monoclinic SnSi3 (C2/m) by r2SCAN0 → theoretical band gap 1.4 eV
rhombohedral NbTiCN (R3m) by PET-OMat-S (machine-learned potential) (remark: without LO-TO splitting) → maximum zone-center phonon frequency (no LO-TO splitting) 632 cm⁻¹
Ti2PdAl3 (R-3m) by r2SCAN → net spin moment 0.4 μB/atom
hexagonal ZrTiAl6 (P-6m2) by PBEsol+DMFT → theoretical band gap 0.0 eV
coloradoite (HgTe), ε_[111] = +2%, uniaxial by WC → theoretical band gap 0.0 eV; vs experimental value: unstrained HgTe (zincblende, F-43m): band gap 0.0 eV (298 K, zero-gap, direct)
L12 FePd3 (Pm-3m) by r2SCAN → V/N 14 Å³ per atom
tetragonal CuAuZnGeSe4 (I-4) by PET-MAD-S 1.6 (machine-learned potential) (remark: without LO-TO splitting) → maximum zone-center phonon frequency (no LO-TO splitting) 233 cm⁻¹
BaGa6 (P4/mmm) by BLYP (remark: doubtful: it includes the strain energy of another functional's geometry) → ΔEf -0.2 eV atom⁻¹
InCuSb (F-43m), on the lattice of AgCuSb by rSCAN (remark: doubtful) → density of states N(E) averaged over approximately EF ± 0.2 eV 0.347 states/eV per atom, mean Fermi velocity ⟨vF⟩ 10.95 10⁵ m/s
rhombohedral K3SbS3 (R3m) by HLE17 (remark: doubtful) → hole effective mass (harmonic mean over directions) 4.862 m_e
orthorhombic Al3Ni2 (Immm), under biaxial strain of +2% in the (100) plane, other dimensions fixed by LDA → density of states N(E) averaged over approximately EF ± 0.2 eV 0.439 states/eV per atom
triclinic Au2Al2S2TeSe (P1) by PET-OMAD-S (machine-learned potential) → bulk modulus K 26 GPa
rhombohedral NaPt2Se3 (R-3m) by r2SCAN+D3(BJ) → conduction-band effective mass 0.29 m_e
monoclinic HfZrV10 (C2/m) by HISS → theoretical band gap 0.0 eV
tetragonal GaAl4N5 (I4/m), ε_[001] = +0.5%, uniaxial by PET-OMAD-S (machine-learned potential) → energy relative to the unstrained structure 0.228 meV per atom, σ (uniaxial, tension positive) 1.631 GPa
Zr4TiGa (P4/mmm) by PBEsol → V/N 20 Å³ per atom
tetragonal WPd3 (I4/mmm) by r2SCAN → length of lattice vector a 3.848 Å, unit cell dimension c 7.979 Å, ρ_calc 14.14 g/cc, nearest-neighbor distance averaged over all atoms 2.721 Å, shortest W nearest-neighbour distance 2.721 Å, longest W–neighbour distance in the first coordination sphere 2.771 Å
hexagonal ScPtNiGa (P-6m2) by PBEsol → electron-phonon resistivity at 300 K 28 μΩ cm
trigonal InGeCrF6 (P3), with the lattice vectors of InSnCrF6 by HSE06 → theoretical band gap 3.3 eV
trigonal TiPt2S3Se3 (P3m1), (0001) plane strained biaxially by -4.5% by rVV10 → density of states N(E) averaged over approximately EF ± 0.2 eV 0.125 states/eV per atom, energy relative to the unstrained structure 40.72 meV per atom, mean biaxial stress (tension positive) -6.984 GPa
scheelite-type CaSeO4 by LDA → V/N 12 Å³ per atom
tetragonal FePd2Cu (P4/mmm), +1.5% [001] uniaxial strain, lateral dimensions fixed by PBEsol → net spin moment 0.9 μB/atom
orthorhombic TiFe (Cmmm) by MACE-MPA-0 (machine-learned potential) → wavenumber of the lowest-lying optical phonon at the Brillouin zone centre (negative if imaginary) 124.8 cm⁻¹
monoclinic Na2ZnHfSeS3 (Cm) by PET-OMAD-S (machine-learned potential) → Hill shear modulus 7.30 GPa, VRH Young's modulus 20.58 GPa, Poisson's ratio νH in the Hill approximation 0.409, vL (polycrystal) 3.532 km/s, polycrystalline transverse sound velocity 1.389 km/s, θD^el 159.2 K